DFT results

Calculations on an O vacancy (charge 0; 1.3 Å into the amorphous InGaZnO4 from the interface; nearest its centre are Ga at 1.5 Å, In at 1.6 Å and O at 2.7 Å) in a stack of amorphous SiO2 on an amorphous InGaZnO4 substrate with PBEsol on HSE06 geometries (remark: atoms' shifts narrowly missed their lab check; one small model of the interface; includes a wider rearrangement of the stack) yield a defect-induced initial-state O 1s binding-energy shift for one atom 3.0 Å from the defect center (2nd highest value among 3 site types at that distance) of -0.04 eV, an initial-state O 1s core-electron binding energy shift (ΔCEBE) induced by the defect on one atom lying 3.0 Å from its centre, the highest in value of 3 classes at that radius of 0.14 eV, a defect-induced O 1s BE shift without final-state effects (one atom 3.1 Å from the defect center, lower signed value of the 2 site types there) of -0.31 eV, an initial-state ΔBE(O 1s) due to the defect (single atom, higher ΔBE of 2 site types 3.1 Å from defect center) of -0.05 eV, a defect-induced Zn 2p BE shift in the initial-state approximation (one atom, 3.3 Å from the defect center) of -0.03 eV and a defect-induced In 3d BE shift in the initial-state approximation (one atom, 3.3 Å from the defect center) of 0.48 eV.
With RPBE on r²SCAN geometries, we obtain for Be substituted at the Ta position in non-crystalline Ta2N (site-averaged) (remark: not checked against measurements; a learned potential made the glass) an energy of substitution with Be and Ta chemical potentials taken from the bulk elements of 0.62 eV.